Simulation summary

1. carborundum (SiC) [F-43m], As solute atom at an C lattice site, coherent TB on (111),, rotation twin, q = +1: PBEsol on r2SCAN geometries (remark: not checked against measurements) dopant segregation energy at the site closest to the fault plane, taken from the side of the polar fault with the lower dopant energy, negative values meaning segregation is favored 0.019 eV, minimum segregation energy over sites near the planar fault, for the side of the polar fault on which the defect has the lower energy, negative if bound to the fault -0.041 eV
2. ruthenium metal (Ru) [P63/mmc], Ga substituting for Ru at the I2 intrinsic stacking fault on (0001): PBEsol on r2SCAN geometries (remark: not checked against measurements; the reference site may not be converged) E_seg at the site nearest the fault plane, negative for binding -0.480 eV
3. cadmium(II) telluride (CdTe) [F-43m], substitutional Ca on the Cd site at the (111) intrinsic stacking fault, defect charge of 0: PBEsol on r2SCAN geometries (remark: not checked against measurements) E_seg at the site nearest the fault plane, negative for binding -0.045 eV
4. Pt [Fm-3m], Co on Pt's site at the top of the slip by 1/6[11-2] on (111): RPBE on r2SCAN geometries (remark: not checked against measurements) E_seg at the site nearest the fault plane, negative for binding 0.074 eV, segregation energy at the lowest-energy site near the fault (negative = bound) -0.027 eV
5. scandium trialuminide (Al3Sc) [Pm-3m], Ge substituting for Sc at the (111) antiphase boundary, fault vector 1/2[1-10]: RPBE on rescaled r2SCAN geometries (VASP) (remark: not checked against measurements; the reference site may not be converged) E_seg at the site nearest the fault plane, negative for binding -0.866 eV
6. gallium(III) antimonide (GaSb) [F-43m], Zr solute atom at an Ga lattice site, coherent TB on (111),, rotation twin, q = +1: HSE06 on r2SCAN geometries (remark: not checked against measurements) dopant segregation energy at the site closest to the fault plane, taken from the side of the polar fault with the lower dopant energy, negative values meaning segregation is favored -0.088 eV
7. titanium mononitride (TiN) [Fm-3m], Sc_Ti at the (111) CTB with a cation twin plane: r²SCAN (remark: not checked against measurements) E_seg at the site nearest the fault plane, negative for binding 0.127 eV, segregation energy at the lowest-energy site near the fault (negative = bound) -0.045 eV, Δγ per 1% of sites (dilute random solution estimate) 4.3 mJ/m²
8. ZnTe [F-43m], Mg on Zn's site at the intrinsic stacking fault on (111), charge 0: HSE06 on r2SCAN geometries (remark: not checked against measurements) E_seg at the site nearest the fault plane, negative for binding -0.023 eV
9. ruthenium monoaluminide (RuAl) [Pm-3m], Sc substituting for Al at the (110) antiphase boundary, R = 1/2[1-11], after in-plane sliding away from the ideal structure: PBEsol on r2SCAN geometries (remark: not checked against measurements) E_seg at the site nearest the fault plane, negative for binding -0.322 eV
10. nickel monoaluminide (NiAl) [Pm-3m], Cr substituting for Ni at the (110) antiphase boundary, R = 1/2[1-11], after in-plane sliding away from the ideal structure: RPBE on r2SCAN geometries (remark: not checked against measurements) E_seg at the site nearest the fault plane, negative for binding -0.104 eV
11. iridium (Ir) [Fm-3m], S replacing Ir at the peak of the γ-surface path for a 1/6[11-2] displacement on (111): PBEsol on r2SCAN geometries (remark: not checked against measurements; a lower structure may be missing) E_seg at the site nearest the fault plane, negative for binding -0.545 eV
12. indium(III) nitride (InN) [P63mc], Mn replacing In at the I1 fault, (0001) plane,, defect charge of -1: r²SCAN (remark: not checked against measurements; the charge may not stay on the guest) dopant segregation energy at the site closest to the fault plane, taken from the side of the polar fault with the lower dopant energy, negative values meaning segregation is favored 0.076 eV, minimum segregation energy over sites near the planar fault, for the side of the polar fault on which the defect has the lower energy, negative if bound to the fault -0.004 eV